Computed values

Task: estimate the rev-vdW-DF2 result for SiHCl₃(ads) → SiHCl₂(ads) + Cl(ads) on Si-terminated IrSi(011), axes b < a < c, at an Ir precoverage of 19.1 nm⁻² (A = 1.57 nm²) (remark: not checked against measurements; the surface itself rearranges; it may split as it lands; an adsorbed state may be short-lived).
Answer: ΔE_rxn (species adsorbed separately) -1.55 eV

Q: What does PBEsol ΔSCF on HSE06 geometries give for an Al atom (bonded to 3 O at 1.81 to 1.96 Å and 1 Al at 2.66 Å; 1.3 Å from the defect's centre; 4.6 Å into the amorphous Al2O3 from the interface) at an O vacancy (charge 0; 3.8 Å into the amorphous Al2O3 from the interface) in a stack of Al₂O₃-covered Si(001) (remark: atoms' shifts narrowly missed their lab check; one small model of the interface; includes a wider rearrangement of the stack; the frozen core made Al's shifts 12% off in test molecules)?
A: The aluminum 2p binding energy minus its average over the interior of the amorphous Al₂O₃ lacking the defect is -0.61 eV, the ΔE_init(Al 2p) relative to the mean binding energy inside defect-free a-Al₂O₃ is -0.06 eV and the Al 2p binding energy shift arising from final-state effects, relative to the average line inside the amorphous Al₂O₃ in the absence of the defect is -0.55 eV.

Q: What does harmonic transition-state theory on optB88-vdW//rev-vdW-DF2 give for the reaction SiH2I2* → SiHI2* + H* on Si-terminated Mo3Si(110) precovered with 8.9 Si per nm² (1.35 nm² cell) (remark: the same calculation in rev-vdW-DF2 missed its lab check on clean surfaces' barriers; DFT didn't follow the whole path)?
A: The decadic logarithm of the forward rate coefficient in s⁻¹ at 200 °C is 9.4, the decadic logarithm of the forward rate coefficient in s⁻¹ at 300 °C is 9.8, the decadic logarithm of the forward rate coefficient in s⁻¹ at 400 °C is 10.1 and the log10 of the reaction probability per incident gas molecule at 300 °C is -0.7.

Task: estimate the HSE06 on r²SCAN+rVV10 geometries result for rock salt AlN with B on 4.17% of the cation sites and La on 4.17% of the cation sites (stress-free, one quasi-random Al44B2La2N48 cell) (remark: not checked against measurements).
Answer: highest occupied level relative to that of the wurtzite phase, aligned at the anions 0.48 eV and shift of the conduction band minimum from its wurtzite-phase value, referenced to the anions 0.44 eV

Q: What does HSE06 ΔSCF on r²SCAN+rVV10 geometries give for a C atom (in C6H16NSi; bonded to H, N and 2 C; one of 2 alike) of reacted SiH3(NiPr2) (split into C6H16NSi (on Cu and O) and H (on Cu)) on bare (111) face of Cu₂O (θ = 0.81 nm⁻²) (remark: its lab check passed, but had no case like this; another termination may be more stable; the surface is metastable, as it has a lower form; includes a rearrangement of the slab; other products may be lower; less sure, as electrons probably drifted into a level that the hole pulls down)?
A: The C 1s binding energy (referenced to the vacuum level of the adsorbate-free surface, calibrated to one measured line) is 291.55 eV.

Q: What does r²SCAN ΔSCF on r²SCAN+rVV10 geometries give for a C atom (in C2H5; bonded to 2 H and C, and to Ga of the surface) of reacted GaEt3 (split into C4H10Ga (on As) and C2H5 (on Ga)) on bare GaAs(110) (coverage 0.74 per nm²) (remark: its lab check passed, but had no case like this; other products may be lower)?
A: The C 1s binding energy (referenced to the vacuum level of the adsorbate-free surface, calibrated to one measured line) is 288.10 eV.

Task: estimate the r²SCAN+rVV10 result for a single F atom adsorbed on Ag(100).
Answer: nearest Ag neighbor distance at the minimum-energy binding site 2.41 Å, vertical adatom height in the most favourable adsorption site, referenced to the clean surface's outermost atom 1.22 Å, Bader charge at the most stable site -0.74 e and absolute Hirshfeld spin moment of the adatom at its most stable site 0.00 μ_B

Q: What does HSE06 on r²SCAN geometries give for a Ga atom (bonded to 6 O; 3.61 Å from the defect) at interstitial H (charge +1; as a hydroxyl; nearest metals In at 2.4 Å, In at 2.4 Å, In at 3.0 Å, Ga at 3.1 Å and Ga at 3.1 Å) in amorphous ternary oxide containing indium and gallium in a mole ratio of 2 to 1 (remark: such values missed their lab check; a learned potential made the glass)?
A: The ⁷¹Ga QCC (C_Q) is 9.3 MHz.